ordered GeSe0.5Te0.5, sheet, +0.75% biaxial strain in its plane | GGA-PBEsol | avg. NN distance rNN 2.596 Å | out-of-plane distance between the outermost atoms 2.825 Å | shortest Se–X distance (X in the first shell) 2.493 Å | longest Se bond length in the first coordination shell 2.685 Å
Cr2Se3 (P-31c), +3% biaxial strain in the (0001) plane, other dimensions held | r²SCAN | avg. NN distance rNN 2.567 Å | shortest Cr–X distance (X in the first shell) 2.562 Å | longest Cr bond length in the first coordination shell 2.595 Å
Cu3Sn (P63/mmc), +3% shear strain between [0001] and [11-20] | r²SCAN | avg. NN distance rNN 2.591 Å | shortest Cu–X distance (X in the first shell) 2.556 Å | longest Cu bond length in the first coordination shell 2.970 Å
tetragonal SrZnF4 (strontium zinc fluoride) (I4_1/a, No. 88), +1.5% biaxial strain in the (100) plane, other dimensions held | r²SCAN | avg. NN distance rNN 2.027 Å | shortest Sr–X distance (X in the first shell) 2.498 Å | longest Sr bond length in the first coordination shell 2.540 Å
CsCl-type VRu, +2.4% uniaxial strain along [111], other dimensions held | r²SCAN | avg. NN distance rNN 2.593 Å | shortest Ru–X distance (X in the first shell) 2.593 Å | longest Ru bond length in the first coordination shell 2.648 Å
hexagonal V2CO (P6_3/mmc, No. 194), +2.4% shear strain between [0001] and [1-100] | r²SCAN | avg. NN distance rNN 2.031 Å | shortest V–X distance (X in the first shell) 1.986 Å | longest V bond length in the first coordination shell 2.251 Å
Cu2HgGeS2Te2 (C2), on the lattice of Cu2HgSnS2Te2 | r²SCAN | avg. NN distance rNN 2.459 Å | average nearest-neighbor distance at the 4-coordinate Ge site 2.495 Å
orthorhombic Hf5ZrMnMg5 intermetallic (Imm2, No. 44), on the lattice of Hf5ZrMnZn5 | r²SCAN | avg. NN distance rNN 2.742 Å | average nearest-neighbor distance at the 14-coordinate Mg site 3.028 Å
InAlPSb (P3m1), on the lattice of InGaPSb | r²SCAN | avg. NN distance rNN 2.489 Å | average nearest-neighbor distance at the 4-coordinate Al site 2.567 Å
Sr2MoAgO6 (C2/m), on the lattice of Ba2MoAgO6 | r²SCAN | avg. NN distance rNN 2.088 Å | average nearest-neighbor distance at the 12-coordinate Sr site 2.969 Å
ErAl2 (Fd-3m), +2.4% biaxial strain in the (001) plane, other dimensions held | GGA-PBEsol | avg. NN distance rNN 2.933 Å | shortest Er–X distance (X in the first shell) 3.237 Å | longest Er bond length in the first coordination shell 3.420 Å
rhombohedral Ag2MnSeO6 (R3, No. 146), spins up-up-down | GGA-PBEsol | avg. NN distance rNN 1.940 Å
rhombohedral W2PtAl3 intermetallic (R-3m, No. 166), on the lattice of Ta2PtAl3 | r²SCAN | avg. NN distance rNN 2.586 Å | average nearest-neighbor distance at the 16-coordinate W site 3.015 Å
rhombohedral Y2Zr2Rh3 intermetallic (R-3m, No. 166), +1% biaxial strain in the (0001) plane, other dimensions held | r²SCAN | avg. NN distance rNN 2.830 Å | shortest Rh–X distance (X in the first shell) 2.761 Å | longest Rh bond length in the first coordination shell 3.392 Å
tetragonal Au7Li intermetallic (I4/mmm, No. 139), on the lattice of Au7Cu | r²SCAN | avg. NN distance rNN 2.842 Å | average nearest-neighbor distance at the 12-coordinate Li site 2.846 Å
Ga3As2Sb (P-3m1), on the lattice of In3As2Sb | r²SCAN | avg. NN distance rNN 2.783 Å | average nearest-neighbor distance at the 6-coordinate Ga site 2.934 Å